Relaxed structures from a DFT study of these cases:
- rock-salt BaO with 2 Ca for Ba in 16 formula units; one quasi-random cell, stress-free
- rock-salt CaO; stress-free

They can include metastable forms, forms that only their symmetry keeps from distorting, and reference structures, such as a clean host or a free molecule. Many lattices were held, and may come from another functional. Learned potentials proposed many of the starting structures, and made any amorphous part.

A crystal, started in the rock salt structure (Ba7CaO8), relaxed in PBEsol with the lattice free:
{"group": "Fmm2", "cell": {"a": 15.219, "b": 15.267, "c": 10.946}, "sites": [["Ba", "8c", 0, 0.1223, 0.6354], ["Ba", "8c", 0, 0.1225, 0.125], ["Ba", "8d", 0.128, 0, 0.3818], ["Ba", "16e", 0.1245, 0.2456, 0.88], ["Ba", "16e", 0.2499, 0.1221, 0.1301], ["Ca", "8d", 0.1227, 0, 0.8879], ["O", "8c", 0, 0.1137, 0.8766], ["O", "8c", 0, 0.1271, 0.3718], ["O", "8d", 0.1237, 0, 0.6188], ["O", "8d", 0.1243, 0, 0.0996], ["O", "16e", 0.1264, 0.2496, 0.62], ["O", "16e", 0.2388, 0.1151, 0.8745]]}

A crystal, started in the rock salt structure (Ba7CaO8), relaxed in r2SCAN+rVV10 with the lattice free:
{"group": "Fmmm", "cell": {"a": 10.872, "b": 15.344, "c": 15.418}, "sites": [["Ba", "8h", 0, 0.1286, 0], ["Ba", "16j", 0.25, 0.25, 0.1222], ["Ba", "16m", 0, 0.1246, 0.2544], ["Ba", "16n", 0.2452, 0, 0.3779], ["Ca", "8h", 0, 0.1212, 0.5], ["O", "8i", 0, 0, 0.1241], ["O", "8i", 0, 0, 0.3879], ["O", "16k", 0.25, 0.1258, 0.25], ["O", "16m", 0, 0.2412, 0.3833], ["O", "16o", 0.2328, 0.1245, 0.5]]}

A crystal, started in the rock salt structure (Ba7CaO8), relaxed in LDA with the lattice free:
{"group": "Fmm2", "cell": {"a": 15.057, "b": 15.118, "c": 10.832}, "sites": [["Ba", "8c", 0, 0.1224, 0.1249], ["Ba", "8c", 0, 0.1226, 0.6358], ["Ba", "8d", 0.1279, 0, 0.3817], ["Ba", "16e", 0.1247, 0.2457, 0.8798], ["Ba", "16e", 0.2497, 0.1218, 0.1303], ["Ca", "8d", 0.1224, 0, 0.8872], ["O", "8c", 0, 0.1132, 0.877], ["O", "8c", 0, 0.1274, 0.3725], ["O", "8d", 0.1234, 0, 0.6192], ["O", "8d", 0.124, 0, 0.0987], ["O", "16e", 0.1267, 0.2495, 0.6194], ["O", "16e", 0.2382, 0.1143, 0.8751]]}
